Relaxed structures from a DFT study of F on O's site next to F on O's site in GeO2 (P3121)

They can include metastable forms and reference structures, such as a clean host or a free molecule. Learned potentials proposed many of the starting structures, and made any amorphous part.

A periodic cell (F2Ge42O82, charge +2), relaxed in HSE06:
126
Lattice="-2.533 4.3873 -11.3955 12.6649 -4.3873 0 -10.1319 -8.7745 0" pbc="T T T"
Ge 1.346 -6.364 -11.389
O 8.275 -0.514 -11.067
O -9.51 -4.841 -10.905
O 0.913 -4.774 -10.88
O -6.855 -0.459 -10.883
O -1.785 -0.437 -10.879
O 3.316 -0.412 -10.887
O -4.288 -4.847 -10.848
O -1.252 -3.063 -10.06
O -3.769 1.351 -10.062
O 1.272 1.356 -10.059
O -3.705 -7.458 -10.02
O -6.27 -3.046 -9.999
O 3.825 -3.041 -10.033
O 1.145 -7.456 -9.857
Ge -0.131 -4.277 -9.569
Ge 7.431 -0.039 -9.62
Ge -5.284 -4.387 -9.506
Ge 4.857 -4.339 -9.515
Ge -2.735 0.074 -9.519
Ge 2.321 0.064 -9.54
Ge -10.297 -4.422 -9.433
O -0.983 -5.725 -9.079
O 1.307 -1.249 -9.004
O -6.302 -5.658 -8.925
O 3.828 -5.626 -8.94
O -3.762 -1.228 -8.949
O 6.408 -1.235 -8.917
O -11.399 -5.605 -8.84
O -1.415 -8.422 -8.477
Ge -0.246 -7.174 -8.52
O -9.234 -3.881 -8.194
O -4.247 -3.897 -8.157
O 5.883 -3.896 -8.179
O 0.78 -3.844 -8.159
O -1.738 0.486 -8.156
O 3.296 0.489 -8.163
Ge 1.447 -2.323 -7.653
Ge -6.204 -6.776 -7.588
Ge 4.003 -6.724 -7.606
Ge 6.488 -2.373 -7.601
Ge -3.878 -2.311 -7.638
Ge -1.145 1.998 -7.535
O 0.719 -7.23 -7.119
O -4.568 -7.024 -7.053
O -7.026 -2.568 -7.068
O 3.041 -2.602 -7.06
O 8.119 -2.637 -7.061
O 0.505 1.776 -7.053
F -2.127 -2.508 -6.998
O 0.473 -1.671 -6.338
O -7.089 -6.167 -6.215
O 3.104 -6.154 -6.226
F -2.156 -6.122 -6.18
O -4.568 -1.771 -6.167
O 5.586 -1.768 -6.239
O 10.629 -1.811 -6.165
Ge 1.464 -6.454 -5.735
Ge -8.725 -6.397 -5.682
Ge 3.954 -1.992 -5.7
Ge 8.972 -2.01 -5.677
Ge -3.761 -6.407 -5.65
Ge 6.433 -6.386 -5.621
Ge -1.013 -1.925 -5.558
O 0.724 -4.952 -5.278
O -1.78 -9.25 -5.162
O 3.328 -0.458 -5.174
O 3.337 -9.246 -5.149
O -4.4 -4.884 -5.126
O 5.862 -4.841 -5.101
O -1.796 -0.472 -5.141
O 1.318 -7.503 -4.362
O -1.231 -3.192 -4.438
O 3.811 -3.092 -4.358
O -8.845 -7.503 -4.339
O -3.791 -7.498 -4.308
O -6.377 -3.122 -4.308
O 8.845 -3.11 -4.327
Ge -0.194 -4.499 -3.868
Ge -2.76 -8.802 -3.794
Ge 2.343 -8.791 -3.792
Ge -5.375 -4.433 -3.75
Ge 4.828 -4.373 -3.771
Ge 9.855 -4.395 -3.767
Ge 2.319 -0.028 -3.823
O 1.332 -10.099 -3.258
O -1.26 -5.734 -3.298
O 3.804 -5.682 -3.262
O 8.873 -5.731 -3.271
O 1.266 -1.34 -3.35
O 6.342 -1.32 -3.264
O -6.402 -5.709 -3.158
O 0.806 -3.977 -2.546
O 10.899 -3.942 -2.455
O -6.854 -8.378 -2.432
O -1.772 -8.342 -2.433
O 3.305 -8.313 -2.422
O -4.361 -3.962 -2.423
O 5.784 -3.908 -2.393
Ge 1.372 -2.429 -1.985
Ge 1.353 -11.179 -1.901
Ge -6.24 -6.859 -1.856
Ge -1.179 -6.797 -1.913
Ge 3.909 -6.765 -1.901
Ge -3.723 -2.435 -1.906
Ge 6.41 -2.372 -1.879
O 0.463 -7.003 -1.376
O 5.539 -6.999 -1.35
O -2.076 -2.74 -1.431
O 2.998 -2.63 -1.408
O 2.959 -11.47 -1.257
O -4.605 -7.067 -1.324
O 8.037 -2.638 -1.322
O -4.636 -10.461 -0.554
O 0.463 -10.525 -0.561
O -2.07 -6.145 -0.566
O 0.458 -1.817 -0.634
O 8.086 -6.154 -0.546
O 3.001 -6.143 -0.545
O -7.123 -6.362 -0.415
Ge -1.179 -2.052 -0.112
Ge -1.165 -10.775 0
Ge -3.696 -6.382 -0.002
Ge 1.357 -6.353 -0.038
Ge 6.442 -6.351 -0.009
Ge 3.862 -1.976 -0.049

A periodic cell (F2Ge42O82), relaxed in HSE06:
126
Lattice="-2.533 4.3873 -11.3955 12.6649 -4.3873 0 -10.1319 -8.7745 0" pbc="T T T"
Ge -6.199 -2.004 -11.373
Ge 0.942 -6.934 -10.857
O -4.308 -4.856 -10.866
O -9.264 -4.835 -10.91
O 8.195 -0.575 -10.888
O -6.856 -0.478 -10.869
O 3.294 -0.458 -10.867
O -1.719 -0.504 -10.832
O 0.834 -5.226 -10.491
O -1.173 -3.169 -10.09
O 3.831 -3.071 -10.053
O -3.796 1.237 -10.083
O -3.778 -7.461 -10.037
F -0.452 -7.505 -9.956
O -6.302 -3.092 -10.022
O 1.276 1.288 -10.047
Ge -10.352 -4.247 -9.673
Ge -5.272 -4.391 -9.491
Ge 4.847 -4.363 -9.5
Ge -2.724 0.001 -9.503
Ge 2.31 0.002 -9.503
Ge 7.333 -0.012 -9.483
Ge -0.251 -4.445 -9.361
O -1.231 3.215 -9.07
O 3.802 -5.639 -8.96
O -6.3 -5.679 -8.943
O -3.741 -1.287 -8.935
O 1.293 -1.293 -8.947
O 6.287 -1.297 -8.94
O -1.468 -5.475 -8.665
O -9.431 -3.838 -8.24
O -1.744 0.579 -8.188
O -4.287 -3.914 -8.136
O 0.76 -3.894 -8.057
O 5.847 -3.923 -8.144
O 3.3 0.47 -8.148
O -1.94 -8.316 -8.035
Ge -1.15 2.139 -7.693
Ge -6.218 -6.776 -7.594
Ge 3.882 -6.742 -7.615
Ge -3.672 -2.386 -7.588
Ge 1.391 -2.36 -7.574
Ge 6.439 -2.382 -7.59
Ge -1.263 -6.788 -7.537
O 0.422 -6.995 -7.107
O -7.154 -2.626 -7.073
O 3.03 -2.612 -7.052
O 8.08 -2.611 -7.063
O 0.466 1.858 -7.106
O -4.596 -7.025 -7.026
O -2.034 -2.591 -7.047
O 0.467 -10.42 -6.331
O 2.964 -6.171 -6.251
O -7.118 -6.16 -6.235
O -4.601 -1.777 -6.244
O 5.562 -1.78 -6.21
O 0.504 -1.72 -6.215
O -2.066 -6.265 -6.077
Ge -8.764 -6.373 -5.72
Ge 1.328 -6.434 -5.718
Ge 6.422 -6.389 -5.726
Ge -1.131 -1.983 -5.686
Ge 3.922 -2.001 -5.688
Ge 8.996 -1.958 -5.73
Ge -3.731 -6.435 -5.634
O 3.338 -9.219 -5.152
O 5.813 -4.852 -5.189
O 3.306 -0.465 -5.161
O -1.774 -9.224 -5.144
O -4.335 -4.882 -5.138
O 0.75 -4.904 -5.133
O -1.737 -0.449 -5.144
O 1.249 -7.556 -4.379
O -8.859 -7.483 -4.373
O -6.35 -3.088 -4.364
O 8.954 -3.042 -4.364
O -3.86 -7.527 -4.278
O -1.239 -3.095 -4.35
O 3.821 -3.086 -4.328
Ge -2.762 -8.788 -3.779
Ge 2.332 -8.789 -3.796
Ge -5.317 -4.362 -3.803
Ge -0.234 -4.397 -3.79
Ge 4.846 -4.391 -3.814
Ge 9.938 -4.356 -3.796
Ge 2.296 0 -3.824
O 3.82 -5.683 -3.272
O 8.888 -5.644 -3.275
O 1.42 -10.155 -3.231
O -1.269 -5.668 -3.216
O -6.342 -5.647 -3.215
O 1.275 -1.278 -3.248
O 6.367 -1.326 -3.244
O -6.824 -8.312 -2.472
O 5.863 -3.959 -2.466
O -4.326 -3.889 -2.459
O -1.763 -8.307 -2.433
O 3.293 -8.292 -2.434
O 0.764 -3.912 -2.444
O 10.915 -3.937 -2.415
Ge -6.144 -6.817 -1.96
Ge -1.144 -6.779 -1.882
Ge 3.93 -6.766 -1.914
Ge -3.695 -2.359 -1.928
Ge 1.36 -2.376 -1.895
Ge 6.472 -2.431 -1.904
Ge 1.435 -11.204 -1.839
O 0.497 -7.012 -1.361
O 5.563 -7.014 -1.374
O -2.066 -2.667 -1.407
O 8.106 -2.653 -1.364
O 2.991 -2.624 -1.353
O -4.548 -7.035 -1.348
O 3.01 -11.536 -1.146
O 0.476 -10.492 -0.566
F -7.07 -6.266 -0.59
O 8.079 -6.128 -0.565
O 0.434 -1.747 -0.554
O -2.033 -6.16 -0.513
O 3.045 -6.155 -0.545
O 5.569 -1.827 -0.547
Ge -1.145 -10.774 -0.007
Ge 1.417 -6.419 -0.003
Ge 6.451 -6.373 -0.016
Ge -1.203 -2.046 -0.027
Ge 3.929 -2.021 -0.013

A periodic cell (F2Ge42O82, charge -2), relaxed in HSE06:
126
Lattice="-2.533 4.3873 -11.3955 12.6649 -4.3873 0 -10.1319 -8.7745 0" pbc="T T T"
Ge -3.671 -6.372 -11.38
Ge 3.87 -2.066 -11.353
Ge -3.721 2.467 -11.376
O -9.36 -4.878 -10.89
O 0.673 -4.889 -10.852
O -4.279 -4.832 -10.857
O -6.827 -0.448 -10.858
O -1.703 -0.431 -10.863
O 3.227 -0.541 -10.821
O 8.402 -0.406 -10.731
O -1.29 -3.106 -10.083
O -6.216 -3.03 -10.078
O -3.806 1.286 -10.094
O 1.231 1.259 -10.073
O -3.801 -7.474 -10.049
O 1.353 -7.455 -10.031
O 3.769 -3.159 -10.003
Ge -10.336 -4.405 -9.528
Ge -0.298 -4.409 -9.466
Ge 4.858 -4.41 -9.481
Ge -5.238 -4.342 -9.488
Ge -2.753 0.016 -9.546
Ge 2.23 -0.038 -9.475
Ge 7.416 0.109 -9.369
O -6.293 -5.619 -8.957
O -3.745 -1.313 -9.047
O -1.241 3.09 -8.98
O -1.343 -5.658 -8.882
O 3.873 -5.734 -8.943
O 1.185 -1.273 -8.866
O 6.383 -1.234 -8.911
O -9.316 -3.986 -8.182
O 0.828 -3.935 -8.229
O 5.856 -3.894 -8.152
O -1.811 0.499 -8.163
O 3.231 0.503 -8.169
O -4.244 -3.878 -8.138
O -1.809 -8.133 -8.015
Ge -6.225 -6.762 -7.632
Ge 3.916 -6.838 -7.593
Ge 6.452 -2.356 -7.589
Ge -3.613 -2.328 -7.618
Ge -1.144 2 -7.624
Ge 1.279 -2.41 -7.522
Ge -1.394 -6.48 -7.289
O -4.631 -7.146 -7.128
O 2.97 -2.597 -7.066
O -1.981 -2.413 -7.099
O 0.488 1.749 -7.085
O -7.121 -2.688 -7.04
O 8.086 -2.599 -7.046
O 0.243 -6.986 -6.819
O -4.627 -1.608 -6.393
O 2.966 -6.267 -6.274
O -7.132 -6.119 -6.288
F -1.188 -4.881 -6.345
O 10.652 -1.774 -6.251
O 5.526 -1.794 -6.225
O 0.407 -1.931 -6.127
Ge -3.5 -6.507 -5.914
Ge -8.747 -6.388 -5.731
Ge 6.49 -6.397 -5.739
Ge 3.879 -2.019 -5.706
Ge 9.028 -2.035 -5.691
Ge 1.342 -6.372 -5.627
Ge -1.261 -2.357 -5.453
O -4.305 -5.043 -5.317
O 3.294 -9.252 -5.176
O 5.81 -4.896 -5.175
O -1.671 -9.293 -5.086
O 3.297 -0.482 -5.138
O 1.149 -4.819 -4.918
O -1.56 -0.696 -4.847
F -2.792 -2.967 -4.652
O -3.72 -7.523 -4.465
O -8.818 -7.449 -4.354
O 8.974 -3.185 -4.398
O -6.136 -3.114 -4.402
O 1.285 -7.523 -4.301
O 3.836 -3.101 -4.336
Ge -0.218 -4.139 -4.013
Ge -5.119 -4.449 -3.916
Ge -2.713 -8.753 -3.8
Ge 2.314 -8.807 -3.804
Ge 4.85 -4.407 -3.81
Ge 2.316 0.023 -3.793
Ge 9.944 -4.473 -3.731
O -1.181 -5.565 -3.449
O 1.316 -10.12 -3.255
O -6.24 -5.645 -3.288
O 3.857 -5.717 -3.25
O 6.391 -1.262 -3.225
O 1.274 -1.224 -3.207
O 8.714 -5.515 -3.066
O -6.815 -8.258 -2.452
O -1.751 -8.169 -2.474
O -4.234 -3.954 -2.479
O 5.85 -3.917 -2.466
O 3.322 -8.351 -2.45
O 0.579 -3.799 -2.433
O 10.843 -3.916 -2.332
Ge -1.125 -6.591 -2.052
Ge 1.379 -11.171 -1.868
Ge 3.909 -6.812 -1.899
Ge -6.207 -6.715 -1.925
Ge -3.738 -2.39 -1.894
Ge 6.46 -2.389 -1.905
Ge 1.31 -2.348 -1.877
O 0.466 -6.913 -1.409
O 2.957 -2.639 -1.372
O -2.075 -2.488 -1.374
O 3.014 -11.431 -1.337
O 5.534 -7.06 -1.34
O -4.591 -6.999 -1.346
O 8.09 -2.594 -1.349
O -2.055 -5.99 -0.684
O -7.139 -6.088 -0.584
O 5.525 -1.814 -0.551
O 0.49 -10.489 -0.531
O 8.048 -6.279 -0.467
O 3.013 -6.182 -0.547
O 0.458 -1.682 -0.503
Ge 3.909 -10.76 0.001
Ge 1.364 -6.381 -0.02
Ge -3.633 -6.335 -0.05
Ge 3.884 -2.04 -0.03

A periodic cell (F2Ge42O82, charge +2), relaxed in DD-r2SCAN (33.9% exact exchange):
126
Lattice="-2.4979 4.3265 -11.2657 12.4895 -4.3265 0 -9.9916 -8.653 0" pbc="T T T"
Ge -3.639 -6.278 -11.263
Ge 1.335 -6.266 -11.252
Ge -6.136 -1.948 -11.26
O 8.155 -0.472 -10.932
O -9.376 -4.748 -10.788
O 0.878 -4.699 -10.751
O -6.774 -0.432 -10.758
O -1.769 -0.402 -10.76
O 3.263 -0.382 -10.762
O -4.236 -4.755 -10.73
O -3.673 -7.333 -9.894
O -6.192 -2.982 -9.87
O -1.248 -2.99 -9.929
O 3.758 -2.978 -9.902
O -3.725 1.364 -9.936
O 1.249 1.363 -9.932
O 1.12 -7.343 -9.738
Ge -0.155 -4.21 -9.45
Ge 7.303 -0.029 -9.498
Ge -5.218 -4.316 -9.39
Ge 4.769 -4.274 -9.398
Ge -2.711 0.088 -9.406
Ge 2.276 0.073 -9.423
Ge -10.16 -4.354 -9.327
O -0.994 -5.649 -8.974
O 1.281 -1.236 -8.9
O -6.214 -5.586 -8.82
O 3.761 -5.559 -8.834
O -3.72 -1.207 -8.845
O 6.304 -1.234 -8.817
O -1.251 3.117 -8.743
O -1.413 -8.313 -8.362
Ge -0.255 -7.076 -8.411
O 5.791 -3.857 -8.07
O -9.111 -3.838 -8.087
O -4.184 -3.846 -8.056
O 0.759 -3.799 -8.056
O -1.715 0.471 -8.053
O 3.249 0.474 -8.057
Ge 1.436 -2.297 -7.561
Ge -6.098 -6.69 -7.494
Ge 3.957 -6.64 -7.508
Ge 6.407 -2.352 -7.507
Ge -3.808 -2.277 -7.541
Ge -1.111 1.964 -7.446
O 0.722 -7.1 -7.038
O -4.469 -6.919 -6.98
O 3.02 -2.561 -6.981
O 8.029 -2.597 -6.986
O -6.907 -2.529 -6.985
O 0.525 1.757 -6.974
F -2.077 -2.459 -6.924
O 0.483 -1.648 -6.252
O 5.531 -1.743 -6.151
O -6.96 -6.077 -6.129
O 3.079 -6.069 -6.136
F -2.078 -6.02 -6.102
O 10.506 -1.777 -6.086
O -4.482 -1.738 -6.081
Ge 1.449 -6.344 -5.655
Ge -8.587 -6.29 -5.611
Ge -3.675 -6.299 -5.591
Ge 8.861 -1.964 -5.61
Ge 3.91 -1.95 -5.627
Ge 6.358 -6.282 -5.548
Ge -0.999 -1.879 -5.493
O 0.717 -4.857 -5.203
O -1.757 -9.101 -5.108
O 3.287 -9.098 -5.091
O -4.322 -4.796 -5.073
O -1.787 -0.445 -5.084
O 3.277 -0.433 -5.114
O 5.773 -4.757 -5.041
O -1.231 -3.13 -4.381
O -8.728 -7.379 -4.278
O -3.731 -7.371 -4.256
O 1.287 -7.387 -4.299
O -6.287 -3.07 -4.25
O 3.747 -3.032 -4.294
O 8.711 -3.044 -4.267
Ge -0.214 -4.429 -3.814
Ge 2.273 -0.025 -3.773
Ge -2.731 -8.679 -3.748
Ge 2.295 -8.67 -3.743
Ge -5.301 -4.376 -3.709
Ge 4.744 -4.312 -3.721
Ge 9.696 -4.332 -3.72
O -1.256 -5.669 -3.262
O 1.235 -1.332 -3.315
O 1.305 -9.977 -3.221
O 8.729 -5.662 -3.232
O 3.74 -5.618 -3.223
O 6.244 -1.312 -3.232
O -6.307 -5.653 -3.134
O 0.77 -3.927 -2.493
O -6.768 -8.278 -2.388
O -1.754 -8.243 -2.392
O 3.252 -8.216 -2.381
O -4.3 -3.924 -2.384
O 5.697 -3.868 -2.354
O 10.735 -3.906 -2.416
Ge 1.356 -2.399 -1.954
Ge 1.343 -11.042 -1.873
Ge -1.156 -6.714 -1.884
Ge 3.861 -6.686 -1.871
Ge -3.666 -2.412 -1.878
Ge 6.332 -2.349 -1.856
Ge -6.145 -6.776 -1.829
O 0.474 -6.901 -1.36
O -2.028 -2.685 -1.415
O 2.971 -2.591 -1.393
O -4.522 -6.968 -1.306
O 5.481 -6.9 -1.334
O 7.947 -2.597 -1.314
O 2.937 -11.317 -1.243
O 0.47 -1.77 -0.613
O 0.478 -10.379 -0.54
O -4.551 -10.312 -0.54
O -2.024 -6.054 -0.546
O 2.977 -6.055 -0.525
O 7.991 -6.069 -0.524
O -7.01 -6.256 -0.407
Ge -1.156 -1.991 -0.104
Ge 1.344 -6.241 -0.032
Ge 6.359 -6.244 -0.001
Ge 3.818 -1.928 -0.048

A periodic cell (F2Ge42O82), relaxed in DD-r2SCAN (33.9% exact exchange):
126
Lattice="-2.4979 4.3265 -11.2657 12.4895 -4.3265 0 -9.9916 -8.653 0" pbc="T T T"
Ge -6.119 -1.963 -11.238
O -9.127 -4.755 -10.789
O 8.068 -0.553 -10.776
Ge 0.941 -6.835 -10.734
O -4.263 -4.772 -10.748
O -6.777 -0.454 -10.746
O -1.713 -0.477 -10.719
O 3.236 -0.438 -10.748
O 0.806 -5.144 -10.379
O -1.163 -3.102 -9.966
O -3.759 1.238 -9.957
O -3.737 -7.34 -9.915
O -6.231 -3.035 -9.894
O 3.757 -3.014 -9.928
O 1.242 1.279 -9.925
F -0.452 -7.395 -9.849
Ge -10.212 -4.186 -9.564
Ge -5.22 -4.333 -9.379
Ge 4.756 -4.301 -9.386
Ge -2.706 0.002 -9.392
Ge 2.258 -0.004 -9.392
Ge 7.213 -0.014 -9.379
Ge -0.269 -4.382 -9.253
O -1.218 3.16 -8.976
O 3.737 -5.582 -8.862
O 1.261 -1.296 -8.851
O -6.228 -5.62 -8.844
O -3.699 -1.288 -8.838
O 6.186 -1.296 -8.847
O -1.473 -5.412 -8.576
O -9.301 -3.809 -8.135
O -1.73 0.558 -8.088
O -4.241 -3.879 -8.033
O 0.736 -3.86 -7.952
O 5.75 -3.883 -8.039
O 3.24 0.443 -8.044
O -1.917 -8.22 -7.946
Ge -1.125 2.101 -7.609
Ge -6.129 -6.7 -7.503
Ge -1.25 -6.705 -7.454
Ge 3.836 -6.667 -7.523
Ge -3.613 -2.37 -7.499
Ge 6.355 -2.361 -7.502
Ge 1.377 -2.344 -7.485
O -4.518 -6.934 -6.951
O 0.425 -6.89 -7.044
O -7.036 -2.592 -6.992
O -1.987 -2.558 -6.974
O 3.006 -2.578 -6.976
O 7.984 -2.576 -6.991
O 0.477 1.829 -7.03
O 0.478 -10.272 -6.254
O 2.934 -6.086 -6.174
O -4.517 -1.756 -6.161
O -7.003 -6.081 -6.149
O 0.516 -1.697 -6.133
O 5.501 -1.746 -6.133
O -2.028 -6.179 -6
Ge -8.639 -6.274 -5.652
Ge 1.307 -6.331 -5.659
Ge 6.342 -6.288 -5.655
Ge 8.878 -1.919 -5.666
Ge -3.679 -6.338 -5.564
Ge 3.875 -1.958 -5.621
Ge -1.109 -1.944 -5.618
O -1.763 -9.083 -5.092
O 3.28 -9.076 -5.099
O -4.3 -4.809 -5.077
O 0.722 -4.82 -5.08
O 5.725 -4.768 -5.136
O -1.724 -0.428 -5.091
O 3.248 -0.441 -5.104
O -8.755 -7.367 -4.314
O 1.209 -7.439 -4.332
O -6.276 -3.028 -4.3
O -1.238 -3.038 -4.29
O 3.759 -3.026 -4.27
O 8.817 -2.987 -4.308
O -3.824 -7.415 -4.218
Ge 2.275 -8.666 -3.756
Ge 4.762 -4.331 -3.771
Ge 9.781 -4.297 -3.751
Ge 2.237 -0.006 -3.779
Ge -2.745 -8.674 -3.735
Ge -5.273 -4.307 -3.748
Ge -0.255 -4.34 -3.743
O 1.384 -10.029 -3.203
O -6.287 -5.58 -3.165
O -1.271 -5.609 -3.184
O 3.753 -5.621 -3.246
O 8.75 -5.582 -3.241
O 1.24 -1.288 -3.222
O 6.266 -1.334 -3.213
O -6.76 -8.217 -2.428
O -1.756 -8.213 -2.395
O 3.226 -8.19 -2.401
O -4.279 -3.857 -2.42
O 0.738 -3.881 -2.405
O 5.771 -3.93 -2.429
O 10.754 -3.899 -2.381
Ge -6.084 -6.738 -1.921
Ge -1.132 -6.702 -1.858
Ge 3.879 -6.686 -1.896
Ge 1.345 -2.363 -1.872
Ge 6.392 -2.421 -1.881
Ge -3.641 -2.344 -1.905
Ge 1.421 -11.062 -1.819
O 0.498 -6.917 -1.35
O 5.498 -6.921 -1.364
O -2.023 -2.637 -1.397
O 8.015 -2.621 -1.355
O -4.498 -6.937 -1.322
O 2.966 -2.589 -1.345
O 2.982 -11.387 -1.136
O 0.487 -10.345 -0.552
F -6.989 -6.185 -0.557
O -2.002 -6.076 -0.502
O 3.016 -6.063 -0.538
O 7.98 -6.049 -0.55
O 5.513 -1.813 -0.531
O 0.443 -1.724 -0.54
Ge -1.123 -10.61 -0.007
Ge 1.4 -6.312 -0.005
Ge 6.364 -6.274 -0.015
Ge -1.183 -2.006 -0.028
Ge 3.884 -1.987 -0.012

A periodic cell (F2Ge42O82, charge -2), relaxed in DD-r2SCAN (33.9% exact exchange):
126
Lattice="-2.4979 4.3265 -11.2657 12.4895 -4.3265 0 -9.9916 -8.653 0" pbc="T T T"
Ge 1.359 -6.268 -11.259
Ge -3.615 -6.267 -11.24
Ge 3.82 -2.023 -11.218
Ge -3.674 2.448 -11.25
O -9.242 -4.792 -10.768
O 0.645 -4.806 -10.722
O -4.233 -4.744 -10.734
O 3.17 -0.517 -10.699
O -6.747 -0.425 -10.74
O -1.686 -0.405 -10.739
O 8.265 -0.382 -10.616
O -6.141 -2.968 -9.955
O -1.286 -3.046 -9.951
O -3.776 1.28 -9.978
O -3.76 -7.346 -9.912
O 1.32 -7.337 -9.905
O 3.701 -3.101 -9.877
O 1.198 1.26 -9.945
Ge 4.771 -4.35 -9.37
Ge -10.215 -4.344 -9.415
Ge -5.183 -4.276 -9.372
Ge -2.736 0.02 -9.436
Ge 2.175 -0.038 -9.364
Ge -0.317 -4.349 -9.344
Ge 7.296 0.111 -9.254
O -6.218 -5.552 -8.853
O -3.701 -1.313 -8.95
O -1.24 3.031 -8.882
O 3.807 -5.673 -8.845
O -1.355 -5.581 -8.761
O 1.151 -1.275 -8.771
O 6.28 -1.226 -8.809
O -9.202 -3.951 -8.076
O 0.799 -3.898 -8.113
O -1.809 0.481 -8.057
O 3.164 0.482 -8.062
O 5.763 -3.854 -8.049
O -4.196 -3.835 -8.031
O -1.78 -8.038 -7.915
Ge 3.869 -6.761 -7.503
Ge -6.142 -6.682 -7.539
Ge -3.553 -2.304 -7.526
Ge 6.365 -2.334 -7.497
Ge -1.127 1.96 -7.532
Ge 1.261 -2.386 -7.428
Ge -1.382 -6.404 -7.186
O -4.563 -7.068 -7.044
O -7.002 -2.648 -6.968
O 2.938 -2.558 -6.985
O 7.989 -2.558 -6.969
O -1.939 -2.397 -7.01
O 0.493 1.724 -7.006
O 0.251 -6.879 -6.738
F -1.159 -4.811 -6.255
O -4.544 -1.573 -6.312
O 0.529 -10.397 -6.165
O 2.944 -6.186 -6.188
O -7.024 -6.032 -6.203
O 5.462 -1.767 -6.142
O 0.411 -1.887 -6.046
Ge -3.454 -6.42 -5.842
Ge -8.628 -6.285 -5.659
Ge 6.408 -6.291 -5.673
Ge 1.334 -6.268 -5.554
Ge 3.826 -1.975 -5.634
Ge 8.906 -1.985 -5.622
Ge -1.236 -2.319 -5.375
O -4.254 -4.968 -5.269
O 3.23 -9.107 -5.117
O 5.714 -4.813 -5.118
O 3.235 -0.455 -5.08
O -1.666 -9.139 -5.033
O 1.138 -4.722 -4.868
O -1.566 -0.676 -4.795
F -2.774 -2.92 -4.598
O -3.69 -7.403 -4.397
O -8.716 -7.329 -4.29
O -6.056 -3.058 -4.349
O 8.836 -3.113 -4.331
O 3.77 -3.039 -4.273
O 1.256 -7.396 -4.231
Ge -0.219 -4.073 -3.962
Ge -5.061 -4.392 -3.876
Ge 2.261 -8.685 -3.752
Ge 4.76 -4.347 -3.761
Ge -2.694 -8.629 -3.747
Ge 9.779 -4.406 -3.681
Ge 2.26 0.024 -3.742
O -1.163 -5.496 -3.425
O -6.167 -5.582 -3.257
O 1.277 -9.992 -3.216
O 3.788 -5.655 -3.213
O 6.295 -1.261 -3.185
O 1.24 -1.226 -3.17
O 8.565 -5.448 -3.034
O 3.262 -8.254 -2.406
O -6.738 -8.156 -2.41
O -1.733 -8.059 -2.436
O -4.182 -3.918 -2.45
O 5.754 -3.88 -2.425
O 0.564 -3.768 -2.39
O 10.679 -3.877 -2.291
Ge -1.096 -6.5 -2.03
Ge 3.86 -6.733 -1.87
Ge -6.119 -6.631 -1.899
Ge -3.69 -2.369 -1.873
Ge 6.378 -2.374 -1.874
Ge 1.361 -11.028 -1.839
Ge 1.296 -2.33 -1.846
O 0.479 -6.812 -1.392
O 2.93 -2.603 -1.356
O -2.037 -2.446 -1.375
O 2.986 -11.27 -1.323
O 5.475 -6.962 -1.328
O -4.513 -6.9 -1.336
O 7.996 -2.559 -1.331
O -2.01 -5.893 -0.675
O -7.028 -5.997 -0.566
O 0.499 -10.343 -0.507
O 2.99 -6.099 -0.523
O 5.465 -1.79 -0.53
O 0.462 -1.66 -0.486
O 7.951 -6.193 -0.448
Ge 1.353 -6.278 -0.008
Ge -3.576 -6.23 -0.049
Ge 3.836 -1.997 -0.023
